{"compound": "tetragonal Zn2Pt2La", "space_group": "P4/mmm, tetragonal", "system": "neutral point defect V_La, 30 atoms per supercell", "method": "hybrid DFT (HSE06)", "DOS within ~0.4 eV of EF [states/eV per atom]": 0.363}
{"compound": "LaPd4P2", "space_group": "P42/mnm", "method": "r2SCAN+D3(BJ)", "DOS within ~0.4 eV of EF [states/eV per atom]": 0.592}
{"compound": "trigonal HgPdLa", "space_group": "P31m, trigonal", "system": "point defect Co_Pd (next to 6 Hg and 3 La), sublattice concentration 1/9", "method": "DFT (r2SCAN)", "DOS within ~0.4 eV of EF [states/eV per atom]": 0.675, "DOS spin polarization near EF [%]": -2.52, "net spin magnetization integrated over the cell [μ_B]": 1.539, "largest local magnetic moment (spin contribution) [μ_B]": 1.815}
{"compound": "ZrVTe4", "system": "sheet", "method": "GAM", "DOS within ~0.4 eV of EF [states/eV per atom]": 0.615, "DOS spin polarization near EF [%]": 58.64, "largest local magnetic moment (spin contribution) [μ_B]": 1.882}